DFT results

crystal & space group & case & expt. & method & remark & result \\
\hline
GaSe & - & sheet & - & SCAN & - & EA 3.7 eV \\
ε-Ag$_{3}$Sn & - & - & - & GGA-PBEsol & - & DOS near E$_{F}$ (about ±0.2 eV) 0.262 states/eV per atom \\
B2 FeRh & Pm-3m & -1.5% equibiaxial strain in (001) & - & PET-OMat-S (machine-learned potential) & - & strain-induced change in total energy 1.189 meV per atom; mean in-plane stress σ$_{∥}$ (positive = tensile) -0.918 GPa \\
GeSi$_{2}$O$_{6}$ & C2 & +2% equibiaxial strain in (001) & - & GGA-PBE & - & average volume per atom 14 Å³ per atom \\
ordered In$_{0.75}$Ga$_{0.25}$S & P3m1 & - & - & PBE+D3(BJ) & - & harmonic mean of the directional hole effective masses 0.294 m_0 \\
WVO$_{4}$ & Cmmm & - & - & PET-OMat-S (machine-learned potential) & doubtful: it relaxed to a cell whose proportions differ from the given one's by over 8% & average volume per atom 11 Å³ per atom \\
Ni2AgSn & F-43m & - & - & MACE-MPA-0 (machine-learned potential) & - & minimum optical phonon frequency ω$_{min}$ at the Γ point (imaginary modes negative) 106.0 cm⁻¹ \\
delta-HfN & - & - & Debye temperature = 421 K (B1, calorimetric, computed per mole of metal atoms only, low-temperature specific heat) & PET-OMAD-S (machine-learned potential) & - & longitudinal acoustic velocity (polycrystalline average) 5.822 km/s; isotropic aggregate V$_{S}$ 3.369 km/s; θ$_{D}$ from elastic constants 495.1 K \\
ordered Zr$_{0.5}$Ti$_{0.5}$Si$_{2}$ & F222 & [100] axis strained by +2.4%, remaining dimensions unchanged & - & PET-OMat-S (machine-learned potential) & - & strain-induced change in total energy 7.193 meV per atom; stress along the uniaxial loading direction (positive for tension) 6.000 GPa \\
AgCuCoIn & F-43m & under 10 GPa pressure & - & GGA-PBEsol & - & magnetic moment per atom 0.1 μB/atom \\
TaP$_{4}$ & P4/mmm & - & - & r²SCAN & - & density 6.078 g/cm³; nearest-neighbor distance averaged over all atoms 2.292 angstrom; lattice parameter a 5.070 angstrom; c-axis length 3.240 angstrom; mean distance between the phosphorus site and the 5 closest atoms 2.492 angstrom \\
Cr2AgTe4 & Fd-3m & +0.5% biaxial strain in the (001) plane & - & vdW-DF-cx & - & magnetic moment per atom 0.8 μB/atom \\
Cs2NaBiF6 (cesium sodium bismuth fluoride) & P4/mmm & - & - & GGA-PBEsol & - & theoretical lowest direct band-gap energy E$_{dir}$ 3.156 eV \\
ordered Hf$_{0.5}$Zr$_{0.5}$N & P-6m2 & -1.6% equibiaxial strain in (0001) & - & LDA & - & DOS near E$_{F}$ (about ±0.2 eV) 0.265 states/eV per atom; strain-induced change in total energy 12.28 meV per atom; mean in-plane stress σ$_{∥}$ (positive = tensile) -10.51 GPa \\
HfNiGe$_{2}$ & Pmn2$_{1}$ & - & - & GGA-PBEsol & - & average volume per atom 16 Å³ per atom \\
MgLaYO$_{4}$ & I4mm & - & - & HSE06@PBE & - & theoretical band gap E$_{g}$ 4.5 eV \\
SrGeO$_{3}$ & R32 & under 5 GPa pressure & - & GGA-PBE & without LO-TO splitting & top zone-centre optical mode 749 cm⁻¹ \\
TiSiC$_{2}$ & R3m & - & - & PET-OMAD-S (machine-learned potential) & - & incompressibility 180 GPa \\
NaCl & P6$_{3}$/mmc & wurtzite input cell & NaCl (phase not stated): formation enthalpy = -411 kJ/mol, or -2.13 eV/atom (from Born-Haber cycle sum) & PBE+D2 & - & formation enthalpy -1.9 eV per atom \\
ordered PbHf$_{0.5}$Ti$_{0.5}$O$_{3}$ & Pmm2 & - & - & GGA-PBEsol & doubtful & longest O bond length in the first coordination shell 2.240 angstrom \\
CoTe$_{2}$ & - & nanosheet, in-plane ε$_{xx}$ = ε$_{yy}$ = +1% & - & PET-OMAD-S (machine-learned potential) & - & strain-induced change in total energy 1.088 meV per atom; mean in-plane 2D stress (positive = tensile) 0.443 N/m \\
Ag$_{2}$CuSn & Pmm2 & [001], [100] shear strain component = +1.5% & - & GGA-PBEsol & - & theoretical band gap E$_{g}$ 0.0 eV \\
ordered CdSe$_{0.5}$Te$_{0.5}$ & Ima2 & - & - & revTPSS & doubtful: it includes the strain energy of another functional's geometry & E − E(R3m ordering) -1.810 meV per atom \\
ordered Ga$_{0.5}$Al$_{0.5}$Sb & Ima2 & - & - & LDA & - & average volume per atom 28 Å³ per atom \\